According to rev-vdW-DF2, orthorhombic SiS<sub>2</sub> (sheared by +3.6% between the [100] and [010] axes) has a calculated minimum direct energy gap of 2.850 eV. At the DD-r2SCANH+SOC level, NbLaSr<sub>2</sub>O<sub>6</sub> in Fm-3m, No. 225 shows a calculated minimum direct energy gap of 5.504 eV.